We ran LAK on r2SCAN geometries on an O atom (bonded to 1 In and 3 Zn at 2.00 to 2.17 Å) in amorphous ternary oxide containing indium and zinc in a mole ratio of 1 to 3 (quenched sample no. 2, free of defects) (remark: such values missed their lab check; a learned potential made the glass) and found that its quadrupole coupling C_Q of ¹⁷O is 2.92 MHz.
We ran PBE0-D3(BJ)//ωB97X-D3(BJ) on the gas-phase silylation Rh(EtCp)(chd) + SiH4 → Rh(SiH3)(chd) + EtCpH (EtCpH: 1-ethylcyclopentadiene, chd: 1,3-cyclohexadiene) (remark: not checked against measurements; part of the path wasn't followed, so the barrier may be higher) and found that its transition-state enthalpy at 298 K (relative to the separated reactants, singlet path, step 1 of 2) is 116.6 kJ/mol.
When the aqueous cleavage of the Si-N bond of Si(NH2)3-NHSi(OH)3 (a cluster model of silicon nitride) by OH⁻ (3 further explicit waters, etchant at 1 mol/L, associative path) is calculated with LC-ωPBE-D3(BJ)/SMD//B3LYP-D4 (remark: this method missed its lab check), the Gibbs energy of the reactant complex relative to the separated reactants (25 °C) is 1.0 kJ/mol, the Gibbs energy of the first transition state relative to the separated reactants (Si-O forms and H transfer, 25 °C) is 51.6 kJ/mol, the Gibbs energy of the first intermediate relative to the separated reactants (adduct, 25 °C) is 39.4 kJ/mol, the Gibbs energy of the second intermediate relative to the separated reactants (adduct, 25 °C) is -12.6 kJ/mol, the Gibbs energy of the third transition state relative to the separated reactants (2 H transfers, 25 °C) is 15.7 kJ/mol and the Gibbs energy of the third intermediate relative to the separated reactants (adduct, 25 °C) is -6.1 kJ/mol.
We ran r2SCAN+rVV10 on pseudomorphic V on Zn(0001) and found that its lower principal misfit strain (positive if stretched) (against its own bcc (110)) is -12.8 %, its higher principal misfit strain (positive if stretched) (against its own bcc (110)) is 6.8 % and its biaxial misfit strain (positive if stretched) (against fcc (111) at the same volume per atom) is -2.1 %.
We ran r²SCAN on an In atom (bonded to 6 O; 3.17 Å from the defect) at an O vacancy (charge +2; the missing O was bonded to 1 In and 3 Zn; nearest metals Zn at 2.0 Å, Zn at 2.1 Å, In at 2.3 Å, Zn at 2.6 Å and In at 3.2 Å) in amorphous InGaZnO4 (remark: not checked against measurements; a learned potential made the glass; without the cell's charged background, about 0.2 eV higher per unit of positive charge; with the core hole its sign may differ) and found that its initial-state In 1s binding-energy shift (relative to its element's mean in the defect-free film) is 0.15 eV and its initial-state In 1s binding-energy shift (relative to the same atom without the defect) is 0.17 eV.
When polar orthorhombic (Pca21) Hf0.5Zr0.5O2 with Ta on 3.12% of the cation sites and N on 1.56% of the anion sites (stress-free, one quasi-random Zr16Hf15TaO63N cell) is calculated with r2SCAN+rVV10, the effective coordination number of O is 3.4, the mean bond length of O is 2.136 Å, the effective coordination number of N is 3.6 and the mean bond length of N is 2.101 Å.
We ran r²SCAN on the complex formed by an interstitial N atom and a P atom occupying a C lattice site (N(i)–P(C)) in 4H-silicon carbide (4H structure, charge state 0, defect point group C1) and found that its bond length N-C (at the defect) is 1.433 Å and its net spin moment is 0 μB.
When CH3NHCHCH2 adsorbed on Co/Si-terminated CoSi(100) is calculated with detailed balance with unit sticking on optB88-vdW//rev-vdW-DF2 (remark: the same calculation in rev-vdW-DF2 missed its lab check on binding energies), the log10 of the desorption rate constant in s⁻¹ (200 °C) is 0.6, the log10 of the desorption rate constant in s⁻¹ (300 °C) is 3.7 and the log10 of the desorption rate constant in s⁻¹ (400 °C) is 5.9.
We ran r²SCAN on an O atom (bonded to 2 In and 1 Ga; 2.76 Å from the defect) at an O vacancy holding two H (charge 0; as two H on metals; the missing O was bonded to 3 In and 1 Ga; nearest metals Ga at 1.9 Å, In at 2.3 Å, In at 2.6 Å, In at 2.6 Å and Ga at 3.3 Å) in a-In–Ga–Zn–O with cation ratio In:Ga:Zn = 2:1:2 (remark: such values missed their lab check; a learned potential made the glass) and found that its quadrupole coupling C_Q of ¹⁷O is 5.64 MHz and its field-gradient asymmetry η is 0.19.
We ran HSE06 on r2SCAN+rVV10 geometries on Ge-doped m-Hf0.5Zr0.5O2 (P21/c), 3.12 cat% Ge (stress-free, Zr16Hf15GeO64 SQS supercell, one configuration) (remark: not checked against measurements) and found that its highest filled level relative to the polar Pca21 phase's (aligned at the anions) is 0.07 eV and its lowest empty level relative to the polar Pca21 phase's (aligned at the anions) is -0.27 eV.
We ran HSE06 on r2SCAN geometries on the 12 In atoms in a-In–Ga–Zn–O with cation ratio In:Ga:Zn = 1:3:2 (quenched sample no. 2, free of defects) (remark: such values missed their lab check, which had only other elements; a learned potential made the glass) and found that its mean size of the quadrupole coupling C_Q of ¹¹⁵In (over all) is 219 MHz, its mean size of the quadrupole coupling C_Q of ¹¹⁵In (over the 6 bonded to 5 O) is 234 MHz and its mean size of the quadrupole coupling C_Q of ¹¹⁵In (over the 6 bonded to 6 O) is 205 MHz.
We ran r2SCAN+rVV10 on wurtzite Al0.75Sc0.25N with 16.7% Y on the cation sublattice (stress-free, Al28Sc12Y8N48 SQS supercell, one configuration) (remark: this method missed its lab check) and found that its electromechanical coupling kt² is 20.7 %.
We ran rev-vdW-DF2//r2SCAN+rVV10 on the reaction Ru(chd)(CO)3 → C9H7O3Ru* + H* (by C-H scission; Ru(chd)(CO)3 = tricarbonyl(1,3-cyclohexadiene)ruthenium) at a full inhibitor layer of ethanol (bound by EtOH → C2H5O* + ½ H2; 5.7 per nm²), less one molecule per cell, on clean ruthenium (0001) surface (simulation cell cross-section 1.57 nm²) (remark: not checked against measurements; the inhibitors move aside, over an unknown barrier) and found that its reaction energy (from the separated reactants to the adsorbed products) is -0.19 eV.
We ran GGA-PBEsol on the W solute atom at the (110) surface of molybdenum (Mo) [Im-3m] (W adsorbed on the terrace of unreconstructed stepped (5 4 -1), with 11.5 Å terraces and step edges parallel to [1-11], one adatom every 8.1 Å along the step direction) and found that its height above the unrelaxed terrace is 1.71 Å and its shortest W-Mo distance is 2.40 Å.
When gaseous AlH2(NEtMe) (name: (ethylmethylamido)dihydridoaluminium) is calculated with B2GP-PLYP-D3(BJ)//ωB97X-D3(BJ), the vertical ionization energy is 8.45 eV.
We ran B2GP-PLYP-D3(BJ)//ωB97X-D3(BJ) on the gas-phase dissociation CuCl(N2) → CuCl + N2 (remark: not checked against measurements) and found that its bond dissociation energy at 0 K is 1.17 eV.
We ran r2SCAN+rVV10 on the etch step (*N)2(*NH)SiF + H2O(g) → (*N)2SiF(OH)···*NH2 (H2O adding across the Si-N back bond (to *NH); biaxially strained by -4%) on (0001) surface of β-Si3N4 terminated by NH2 (6.0 nm⁻²) and NH (6.0 nm⁻²) (supercell cross-section 1.38 nm²) and found that its zero-point correction to the activation barrier (from the adsorbed state) is -0.06 eV, its zero-point correction to the transition-state energy (relative to the separated reactants) is 0.01 eV, its zero-point correction to the adsorption energy before reaction is 0.07 eV and its zero-point correction to the reaction energy (from the separated reactants to the product) is 0.15 eV.
We ran r2SCAN ΔSCF on r2SCAN+rVV10 geometries on an F atom (in BF2; bonded to B; one of 2 alike) of reacted BF3 (split into BF2 (on Si) and F (on Si)) on pristine NiSi(010) in the Pnma setting with b as the smallest lattice parameter (surface coverage 0.89 nm⁻²) (remark: not checked against measurements; the thin slab distorts; the surface is metastable, as it has a lower form; other products may be lower) and found that its core-level F 1s binding-energy shift (relative to F bonded to B in gaseous BF3, after adding the adsorbate-free surface's work function) is -3.71 eV, its initial-state part of the F 1s shift (relative to F bonded to B in gaseous BF3, after adding the adsorbate-free surface's work function) is -0.56 eV and its final-state (screening) part of the F 1s shift (relative to F bonded to B in gaseous BF3, after adding the adsorbate-free surface's work function) is -3.15 eV.
We ran rev-vdW-DF2 on Al adsorbed on free-standing monolayer 1T-PtSe2 and found that its most stable charge with Fermi level in mid gap is 0.00 e.
When hydrolysis of the Ga–P bond in the GaP cluster model Ga(OH)2(H2O)-PH2 by H2O in aqueous solution (neat H₂O, hydrolytic route, 3 added explicit H₂O) is calculated with DLPNO-CCSD(T)/CBS//B3LYP-D4 plus ωB97M-V/SMD solvation (remark: this method missed its lab check; the change with temperature is unreliable; the metal has fewer neighbors than in many solids, so may react far more easily than its film; the metal may hold too few waters; ωB97M-V's barriers on metals are below measured ones), the log10 of the Eyring rate per bond in s⁻¹ (80 °C, in pure water) is 0.7 and the log10 of the Eyring rate per bond in s⁻¹ (160 °C, in pure water) is 1.2.
When the complex formed by an O-site vacancy and a C atom occupying an O lattice site (V(O)–C(O)) in monoclinic zirconia [P21/c] (charge +1, spin 1/2, on the O site with 4 Zr at a mean 2.21 Å and the O site with 3 Zr at a mean 2.09 Å, about C1 symmetry, nucleus: Zr with 6 O at 2.07 to 2.24 Å and 1 C at 2.38 Å, 2.38 Å from the atom with the most spin) is calculated with DD-PBE0 on HSE06 geometries (remark: this charge is never the stable one; the isotropic part lacks core polarization), the axial ⁹¹Zr hyperfine coupling b (A∥ = a + 2b) is -12.6 MHz.
When an In atom (with a share of the trapped electrons; neighbours O at 2.15, 2.17 and 2.36 Å; nearest metal Ga at 2.69 Å; 3.96 Å from the defect) at interstitial H (charge -1; as a hydroxyl; nearest metals Zn at 2.5 Å, Ga at 2.5 Å, In at 2.7 Å, Ga at 2.8 Å and Ga at 2.8 Å) in a-In–Ga–Zn–O with cation ratio In:Ga:Zn = 2:2:1 is calculated with r²SCAN (remark: a learned potential made the glass; metals trap two of the electrons, and in HSE06 such forms are almost never as stable as charge +1), the gain of s electrons in the atom's sphere (relative to the same atom without the defect) is 0.21.
We ran PBE0-D3(BJ) on the gas-phase reaction Zr(nPr)Cl3 → ZrHCl3 + propene and found that its magnitude of the transition state's imaginary frequency is 171 cm-1, its C-H distance in the transition state (breaking bond) is 1.895 Å, its Zr-C distance in the transition state (breaking bond) is 2.510 Å and its Zr-H distance in the transition state (forming bond) is 1.841 Å.
When RhH(CO)4 + HI + H2 thermal ALD of Rh on an Rh(111) substrate, reactants dosed in the order listed (doses: 10 Pa for 2 s then 100 Pa for 10 s then 100 Pa for 10 s, with 5 s purges) is calculated with a mean-field microkinetic model on rev-vdW-DF2 (worse than guessing on published processes) (remark: this model missed its lab check; the model has no sink for the precursor's carbon, so any that stays limits growth; by-products leave only because the model's crowding weakens their binding; unlimited, CVD-like growth from an endless supply of gas, with solid C favoured), the net Rh growth per cycle (200 °C) is 5200 atoms/nm² and the net Rh growth per cycle (300 °C) is 150000 atoms/nm².